[r2SCAN] In4Mg (No. 87): calculated band gap Eg = 0.00 eV
[HSE06] Ba2In2Se5 (Pbca): calculated band gap Eg = 2.36 eV
[HSE06] La4GeSb2Se (P2/m): calculated band gap Eg = 0.00 eV
[HSE06] C10H10BiN11 (No. 36): calculated band gap Eg = 3.94 eV
[r²SCAN+rVV10] ReAg2TlBr8 (No. 10): calculated band gap Eg = 0.15 eV
[HSE06] Fe3BaTl2F12 (No. 12): calculated band gap Eg = 1.22 eV
[HSE06] C3H12Ga2N2Se7 (No. 4): calculated band gap Eg = 2.55 eV
[r2SCAN] ZnCuYCa (No. 99): calculated band gap Eg = 0.00 eV
[HSE06] Fe3NiB2 (Fmm2): calculated band gap Eg = 0.00 eV
[GW (G₀W₀@r²SCAN)] scacchite (manganese dichloride) (No. 166): calculated band gap Eg = 6.02 eV
[r2SCAN] Zn2Au3Ca (No. 63): calculated band gap Eg = 0.00 eV
[r2SCAN] Sr(PF6)Cl (R3m): calculated band gap Eg = 6.13 eV
[HSE06] NaGeWO5 (C2/c): calculated band gap Eg = 0.96 eV
[HSE06] Hf3Ac2K2O10 (No. 139): calculated band gap Eg = 5.30 eV
[r²SCAN+rVV10] C14H13O5P (No. 2): calculated band gap Eg = 2.98 eV
[HSE06] Eu3S2F4 (No. 139): calculated band gap Eg = 0.00 eV
[HSE06] NpYTl2O8 (No. 65): calculated band gap Eg = 2.11 eV
[r2SCAN] Ag5Br2F5 (No. 2): calculated band gap Eg = 0.13 eV
[r2SCAN] ZnPd5Sc4 (No. 123): calculated band gap Eg = 0.00 eV
[HSE06] CaCr3O13P3 (No. 11): calculated band gap Eg = 2.97 eV
[HSE06] TlPd5As (No. 123): calculated band gap Eg = 0.00 eV
[HSE06] Li2Fe(AsO4)(CO3) (P21/m): calculated band gap Eg = 3.65 eV
[HSE06] CrCoSe2 (No. 25): calculated band gap Eg = 0.00 eV
[HSE06] V2O5 (vanadia) (No. 9): calculated band gap Eg = 2.98 eV; vs expt.: V2O5 (Pmmn): band gap 2.2 eV (indirect)
[HSE06] V7S8 (No. 2): calculated band gap Eg = 0.73 eV
[HSE06] C8H18N4O3 (No. 15): calculated band gap Eg = 6.26 eV
[HSE06] Tl2Sc2NpS6 (C2/m): calculated band gap Eg = 2.08 eV
[HSE06] B3 magnesium sulphide: calculated band gap Eg = 4.53 eV
[HSE06] Zn4PdSr2Si3 (No. 115): calculated band gap Eg = 0.00 eV
[r²SCAN+rVV10] C12H12Br4N2O4 (No. 15): calculated band gap Eg = 3.61 eV
[HSE06] Cd2SnO4 (Pbam): calculated band gap Eg = 2.05 eV
[HSE06] NpNi2Na2Te4 (No. 12): calculated band gap Eg = 0.00 eV